## Ba$_{5}$ZnIn$_{4}$ (P4/mmm)
r2SCAN results
avg. Bader charge (Ba): 1.11 e
avg. Bader charge (Zn): -1.03 e
avg. Bader charge (In): -1.13 e

## V$_{3}$Cr$_{3}$B$_{4}$ (Amm2)
r2SCAN results
σ$_{abs}$/V for a small spherical nanoparticle in water at λ = 400–700 nm: 11 μm²/μm³
σ$_{abs}$/V for a small spherical nanoparticle in water at λ = 700–1350 nm: 4.0 μm²/μm³

## SnHSe$_{2}$ (Pm)
r2SCAN+rVV10 results
calculated spin-orbit-corrected direct band-gap energy: 0.50 eV

## AcCoPaO$_{5}$ (C2/c)
r2SCAN+U results
calculated energy band gap: 2.84 eV

## Sc$_{2}$Se$_{3}$ (R$\bar{3}$m)
r2SCAN + spin-orbit coupling results
SOC-corrected r2SCAN band gap: 1.53 eV
measured: Sc2Se3 (Fddd): band gap = 2.13 eV

## PdAuBi4 (I4/mcm)
r2SCAN+rVV10 results
ΔH$_{f}$: -0.04 eV/atom

## Ra$_{2}$NbMoO$_{6}$ (Fm$\bar{3}$m)
r2SCAN+U results
modulus of the oxygen nuclear quadrupole coupling e²Qq/h: 2.36 MHz
position of the highest-frequency peak in the oxygen NQR spectrum: 0.708 MHz

## Tl$_{2}$RaBr$_{8}$ (C2/m)
r2SCAN+rVV10 results
avg. Bader charge (Tl): 1.10 e
avg. Bader charge (Ra): 1.64 e
avg. Bader charge (Br): -0.48 e

## TlBi$_{3}$V$_{2}$O$_{10}$ (P1)
r2SCAN results
mean Bader basin volume V$_{Bader}$ of Tl: 27.0 Å³
mean Bader basin volume V$_{Bader}$ of Bi: 19.3 Å³
mean Bader basin volume V$_{Bader}$ of V: 7.7 Å³
mean Bader basin volume V$_{Bader}$ of O: 15.9 Å³

## TaNi$_{4}$Al$_{5}$ (P4/mmm)
r2SCAN results
σ$_{abs}$/V for a small spherical nanoparticle in water at λ = 400–700 nm: 18 μm²/μm³
σ$_{abs}$/V for a small spherical nanoparticle in water at λ = 700–1350 nm: 6.3 μm²/μm³

## Sr8AuGa2 (C2/m)
r2SCAN results
mean Bader basin volume V$_{Bader}$ of Sr: 28.1 Å³
mean Bader basin volume V$_{Bader}$ of Au: 67.0 Å³
mean Bader basin volume V$_{Bader}$ of Ga: 62.8 Å³

## Sr2Co(SeO3)2Cl2 (P21/c)
r2SCAN+U results
occupation n_3d per Co atom: 7.2
Co 3d-band center vs. VBM (occupied states): -2.35 eV
occupation n_4p per Se atom: 2.1
Se 4p-band center vs. VBM (occupied states): -5.05 eV
occupation n_3p per Cl atom: 5.7
Cl 3p-band center vs. VBM (occupied states): -1.60 eV

## Sc$_{4}$IrZn (F$\bar{4}$3m)
r2SCAN results
intensity reflection coefficient at 450 nm: 54 %
intensity reflection coefficient at 550 nm: 61 %
intensity reflection coefficient at 633 nm: 55 %
intensity reflection coefficient at 650 nm: 54 %

## Ti4Ir3 (P-1), 193Ir Mössbauer spectrum
r2SCAN results
mean IS (vs. metallic Ir): 1.44 mm/s

## Ru$_{2}$Zn$_{6}$Ga (C2/m)
r2SCAN results
C44: 101 GPa
C55: 65.1 GPa
C66: 69.0 GPa
C15: 4.2 GPa
C25: -5.5 GPa
C35: -3.1 GPa

## Sr2VO4 (P21/c)
r2SCAN+U results
occupation n_3d per V atom: 3.1
V 3d-band center vs. VBM (occupied states): -4.40 eV
occupation n_2p per O atom: 5.1
O 2p-band center vs. VBM (occupied states): -4.39 eV